Computed values

r2SCAN molecular dynamics predicts that the recoil ejection of CuI from the surface of I-modified Cu(111) (6.1 I nm⁻² added to the bare surface) (CuI incl. shared ligands, outward surface-normal recoil of 5.973 eV (one trajectory), 9 Cu-Cu and 2 I-Cu surface bonds, Cu 2.22 Å below the top atom, 0.66 nm² cell, 0 K) has a potential energy change at 23.03 fs of 0.58 eV, a potential energy change at 46.46 fs of 1.24 eV, a potential energy change at 66.68 fs of 1.74 eV, a potential energy change at 92.21 fs of 2.40 eV, a potential energy change at 125.94 fs of 3.10 eV and a potential energy change at 153.1 fs of 3.42 eV.

r2SCAN+rVV10 gives the reaction GaMe3 → GaMe2* + Me* (dissociative adsorption) on adsorbate-free α-quartz SiO2(0001) slab capped by siloxane linkages (calculated in a cell of 1.44 square nanometers) (remark: so low a frequency is only rough) a lower limit for the imaginary reaction-coordinate frequency of the activated complex of 167 cm-1.

rev-vdW-DF2 gives the transition state for diffusion of F into the Sc-terminated ScSi(010) surface (axes c < a < b, the most weakly bound atom of an adsorbed layer of 5.2 F atoms/nm² (3 per cell), with the others left on the surface, between its most stable site on the surface and that up to 2.15 Å deep) (remark: the saddle leads to a state with another adatom moved) a maximal host-lattice displacement u_max produced jointly by all F atoms in the cell of 1.23 angstrom and a host-lattice strain energy per cell due to all F atoms of 2.64 eV.

HSE06 gives the Li(i)–Cu(Zn) center in wurtzite ZnO (P63mc, #186) (charge +1, spin 1/2, about C1 symmetry, nucleus: O with 1 Cu at 1.87 Å and 3 Zn at 1.97 to 2.00 Å, 1.87 Å from the atom with the most spin) an isotropic hyperfine parameter a for ¹⁷O of -9.63 MHz, an electron–nuclear dipolar coupling constant T for ¹⁷O (A∥ = A_iso + 2T) of -10.8 MHz, a ¹⁷O quadrupolar coupling constant CQ of -1.03 MHz, an EFG asymmetry parameter η of 0.84, a Voronoi spin population of the atom of 0.057 electrons and a s-orbital spin population in the atom's PAW sphere of 0.001 electrons.

PBE0-D3(BJ)//ωB97X-D3(BJ) gives the gas-phase oxidative addition of SiH2Cl2 to CoCl2 to form Co(SiH2Cl)Cl3 (remark: the same calculation in ωB97M-V missed its lab check on transition metals' reaction enthalpies; a species has a lower, rearranged form; a species is a high-lying sextet, not what would really form) a ΔH_rxn at 298 K of 240.8 kJ/mol.

r2SCAN with semicore states gives an O atom (bonded to 2 Ga and 1 Zn at 1.81 to 1.94 Å) (the higher in coupling of 2 such) in amorphous In-Ga-Zn oxide (In:Ga:Zn = 1:4:1) (defect-free, quenched sample 4) (remark: such values missed their lab check; a learned potential made the glass) a ¹⁷O quadrupolar coupling constant C_Q of 5.45 MHz.

r2SCAN on r2SCAN+rVV10 geometries predicts that a surface Ge atom (bonded to 2 Si and Ge, and to Hf of the adsorbate; 0.2 Å below the adsorbate-free surface's top heavy atom) beside intact adsorbed Hf(NMe2)4 on clean Si0.5Ge0.5(100)-p(2×2) with buckled dimers (0.82 nm⁻² coverage) (remark: one random arrangement of the alloy; a bond of the surface opens) has a Ge Bader charge (ground state) of -0.37 e and a Ge Bader charge (core-hole state, incl. hole charge) of -0.76 e.

optB88-vdW//rev-vdW-DF2 gives TaBr5 adsorbed on Al-terminated Al3Ta(110) precovered with 17.2 H per nm² (1.4 nm² of surface per periodic cell) (remark: the same calculation in rev-vdW-DF2 missed its lab check on clean surfaces; the surface itself rearranges; the layer rearranges into a higher form than its reference, and a lower one may exist; it may split as it lands; the search may have missed a lower arrangement of the layer; may include a further rebuilding of the surface) an adsorption energy, with more negative values meaning stronger binding of -1.51 eV and an adsorption energy difference from the bare surface (positive if weaker) of 0.86 eV.

TASK gives the indium vacancy near the interface between Al2O3 and As-terminated In0.5Ga0.5As(001) (8.4 Å deep in In0.5Ga0.5As at the lower interface 2, As-terminated In0.5Ga0.5As(001)/Al2O3, 4 As neighbours) (remark: one site in one model; shallow levels aren't counted; the defect moves or rebonds away from this site; a broken-symmetry spin state) a stable charge state at the VBM of In0.5Ga0.5As of 1 e and a stable charge state at the CBM of In0.5Ga0.5As of -3 e.

r2SCAN+rVV10 gives a B atom (in B2H5; bonded to 4 H and B) of the adsorbed product of the step B2H6 → H* + B2H5* (B2H6 dissociates at its B-H bond) on pristine Co(0001) (1.19 nm⁻² coverage) (remark: the product may have lower forms) a B-H bond length (min) of 1.19 angstrom, a distance from B to its farthest bonded H neighbor of 1.32 angstrom, a d_B-B of 1.77 angstrom and a vertical distance above the highest heavy atom of the adsorbate-free surface of 3.3 angstrom.

DD-r2SCAN gives Au on Ge's site in rutile GeO2 (P42/mnm) (in its lowest form at each charge) (remark: not checked against measurements) a (0/1+) charge transition level above the VBM of 2.54 eV, a pressure coefficient of ε(+1/0) − EV of 25 meV/GPa and a d(EC − ET)/dp, +1/0 level of 27 meV/GPa.

HSE06 on r2SCAN geometries predicts that an O atom (bonded to 3 Ga; 3.91 Å from the defect) at interstitial H (charge -1; as a hydroxyl; nearest metals Ga at 2.4 Å, Ga at 2.6 Å, Ga at 3.0 Å, Ga at 3.4 Å and Ga at 3.4 Å) in a-Ga2O3 (remark: such values missed their lab check; a learned potential made the glass; metals trap two of the electrons; includes a lasting rearrangement of the glass) has a ¹⁷O quadrupolar coupling constant C_Q of 5.52 MHz.

BEEF-vdW on rev-vdW-DF2 geometries predicts that an ordered monolayer of the thiol C6H6S (R-SH → RS* + ½ H2, R = phenyl) on clean RuAl(110) surface (grafting density 3.19 molecules/nm², 2 per simulation cell) (remark: this kind of calculation missed its lab check; r2SCAN+rVV10's magnetism here may be an artefact; such changes were mostly too negative; a ring has leant over, and binds through its carbons) has a work function shift ΔΦ on coating of -1.14 eV.

r²SCAN predicts that an O atom (bonded to 1 Si at 1.62 Å and 1 Ru at 1.98 Å with an angle of 117°; 3.2 Å from the defect's centre; 1.9 Å into the amorphous SiO2 from the electrode's outer plane) at Si on Ru's site (in the electrode's outer plane) in a stack of Ru(0001)/a-SiO2/Ru(0001) stack with 1.1 extra O atoms per nm² (remark: one small model of the interface) has an O Bader charge (ground state) of -1.39 e and an electron accumulation on the atom upon its core ionization, counted over bands within approx. 1 eV of the Fermi level of -0.04.

r2SCAN+rVV10 predicts that the 16-formula-unit anatase TiO2 cell containing 1 substitutional Ga_Ti and 1 interstitial Li_i (most stable configuration found, fully relaxed cell) (remark: this method missed its lab check; the rutile cell can't hold a distortion that may lower it; these methods wrongly put other TiO2 phases below rutile) has a total energy with respect to the rutile phase of -7.8 meV per formula unit.

r2SCAN+rVV10 on rescaled rev-vdW-DF2 geometries predicts that O occupying an interstitial site under the (131) surface of TiSi2 in the C54 structure with mixed Si/Ti termination (axes a < b < c, the most weakly bound atom of an adsorbed layer of 9.5 O atoms/nm² (7 per cell), with the others left on the surface, most stable site up to 2.15 Å deep) (remark: the same calculation in rev-vdW-DF2 missed its lab check on pure metals) has an energy relative to adsorbed O of 0.21 eV.